Computed values

Formula; System; Theory; Remark; Initial-state gallium 1s core-electron binding energy minus its mean value in the film without defects [eV]; Ga 1s BE shift (initial state only, same atom, defective minus pristine) [eV]
In-Ga-Zn oxide (amorphous, 3:2:1 metal atomic ratio); "Ga atom (bonded to 4 O; 2.51 Å from the defect) at interstitial H (charge -1; as a hydroxyl; nearest metals Ga at 2.3 Å, Ga at 2.5 Å, In at 2.6 Å, In at 3.1 Å and In at 3.2 Å)"; r²SCAN; "not checked against measurements; a learned potential made the glass; metals trap two of the electrons, and in HSE06 such forms are almost never as stable as charge +1; includes a lasting rearrangement of the glass; without the cell's charged background, about 0.2 eV higher per unit of positive charge; with the core hole its sign may differ"; 0.00; -0.21
In-Ga-Zn oxide (amorphous, 1:1:4 metal atomic ratio); "Ga atom (bonded to 4 O; 2.71 Å from the defect) at an O vacancy (charge +2; the missing O was bonded to 2 In and 2 Zn; nearest metals Zn at 2.2 Å, Zn at 2.2 Å, Ga at 2.7 Å, In at 2.8 Å and In at 2.9 Å)"; r²SCAN; "not checked against measurements; a learned potential made the glass; without the cell's charged background, about 0.2 eV higher per unit of positive charge; with the core hole its sign may differ"; 0.33; 0.39
amorphous ternary oxide containing indium and gallium in a mole ratio of 1 to 5; "Ga atom (bonded to 4 O; 3.25 Å from the defect) at interstitial H (charge -1; as H on metal; nearest metals Ga at 1.5 Å, Ga at 2.2 Å, Ga at 2.6 Å, Ga at 3.2 Å and Ga at 3.3 Å)"; r²SCAN; "not checked against measurements; a learned potential made the glass; usually not the lowest form at this charge; without the cell's charged background, about 0.2 eV higher per unit of positive charge; with the core hole its sign may differ"; -0.14; -0.03
amorphous ternary oxide containing gallium and zinc in a mole ratio of 2 to 1; "Ga atom (bonded to 5 O; 3.88 Å from the defect) at an O vacancy holding one H (charge +1; as H on metal; the missing O was bonded to 2 Ga and 1 Zn; nearest metals Ga at 1.7 Å, Zn at 1.8 Å, Ga at 3.0 Å, Zn at 3.3 Å and Ga at 3.5 Å)"; r²SCAN; "not checked against measurements; a learned potential made the glass; without the cell's charged background, about 0.2 eV higher per unit of positive charge; with the core hole its sign may differ"; -0.33; -0.04
amorphous ternary oxide containing gallium and zinc in a mole ratio of 1 to 1; "Ga atom (bonded to 4 O; 2.37 Å from the defect) at interstitial H (charge -1; as H on metal; nearest metals Zn at 1.6 Å, Ga at 2.1 Å, Ga at 2.4 Å, Zn at 3.0 Å and Zn at 3.1 Å)"; r²SCAN; "not checked against measurements; a learned potential made the glass; usually not the lowest form at this charge; without the cell's charged background, about 0.2 eV higher per unit of positive charge; with the core hole its sign may differ"; 0.02; -0.05
amorphous In-Ga-Zn oxide (In:Ga:Zn = 1:4:1); "Ga atom (bonded to 4 O; 3.33 Å from the defect) at an O vacancy holding one H (charge +1; as H on metal; the missing O was bonded to 2 Ga and 1 Zn; nearest metals Zn at 1.6 Å, Ga at 1.7 Å, Ga at 3.1 Å, Ga at 3.1 Å and Ga at 3.3 Å)"; r²SCAN; "not checked against measurements; a learned potential made the glass; without the cell's charged background, about 0.2 eV higher per unit of positive charge; with the core hole its sign may differ"; -0.37; -0.17
amorphous ternary oxide containing indium and gallium in a mole ratio of 1 to 2; "Ga atom (bonded to 4 O; 3.16 Å from the defect) at interstitial H (charge -1; as H on metal; nearest metals In at 1.8 Å, In at 2.0 Å, Ga at 2.7 Å, Ga at 2.9 Å and Ga at 3.0 Å)"; r²SCAN; "not checked against measurements; a learned potential made the glass; usually not the lowest form at this charge; without the cell's charged background, about 0.2 eV higher per unit of positive charge; with the core hole its sign may differ"; 0.34; 0.07
amorphous ternary oxide containing gallium and zinc in a mole ratio of 5 to 1; "Ga atom (bonded to 4 O; 2.71 Å from the defect) at an O vacancy (charge +2; the missing O was bonded to 3 Ga; nearest metals Ga at 2.0 Å, Ga at 2.1 Å, Ga at 2.7 Å, Ga at 2.7 Å and Zn at 3.2 Å)"; r²SCAN; "not checked against measurements; a learned potential made the glass; without the cell's charged background, about 0.2 eV higher per unit of positive charge; with the core hole its sign may differ"; -0.29; 0.09
amorphous InGaZnO4 (cooled at 3 K/ps); "Ga atom (with a share of the trapped electrons; neighbours O at 1.83 and 1.90 Å; H at 1.65 Å; nearest metal In at 2.86 Å; 1.37 Å from the defect) at an O vacancy with one H 2.3 Å away (charge -1; as H on metal; the missing O was bonded to 2 In and 1 Ga; the metals nearest to the vacant site are Ga at 1.4 Å, In at 1.8 Å, In at 2.2 Å, Ga at 3.3 Å and Zn at 3.5 Å)"; r²SCAN; "not checked against measurements; a learned potential made the glass; metals trap two of the electrons, and in HSE06 such forms are almost never as stable as charge +1; without the cell's charged background, about 0.2 eV higher per unit of positive charge; with the core hole its sign may differ"; 0.28; 0.33
amorphous Ga2O3; "Ga atom (bonded to 4 O; 2.66 Å from the defect) at an O vacancy holding one H (charge -1; as H on metal; the missing O was bonded to 3 Ga; nearest metals Ga at 2.0 Å, Ga at 2.0 Å, Ga at 2.6 Å, Ga at 2.7 Å and Ga at 3.0 Å)"; r²SCAN; "not checked against measurements; a learned potential made the glass; metals trap two of the electrons; without the cell's charged background, about 0.2 eV higher per unit of positive charge; with the core hole its sign may differ"; 0.07; -0.15
In-Ga-Zn oxide (amorphous, 2:3:1 metal atomic ratio); "Ga atom (with a share of the trapped electrons; neighbours O at 1.87, 1.92 and 1.96 Å; nearest metal In at 3.07 Å; 1.59 Å from the defect) at an O vacancy (charge 0; the missing O was bonded to 2 In and 2 Ga; nearest metals Ga at 1.6 Å, In at 2.0 Å, In at 2.2 Å, Ga at 2.2 Å and Zn at 3.5 Å)"; r²SCAN; "not checked against measurements; a learned potential made the glass; with the core hole its sign may differ"; 0.67; 0.13
In-Ga-Zn oxide (amorphous, 1:3:2 metal atomic ratio); "Ga atom (bonded to 4 O; 3.16 Å from the defect) at an O vacancy with one H 3.9 Å away (charge -1; as H on metal; the missing O was bonded to 1 Ga and 3 Zn; the metals nearest to the vacant site are Ga at 1.6 Å, Zn at 1.6 Å, Ga at 2.0 Å, Ga at 3.2 Å and Ga at 3.3 Å)"; r²SCAN; "not checked against measurements; a learned potential made the glass; it may ionize in a larger cell; metals trap two of the electrons, and in HSE06 such forms are almost never as stable as charge +1; without the cell's charged background, about 0.2 eV higher per unit of positive charge; with the core hole its sign may differ"; -0.03; -0.09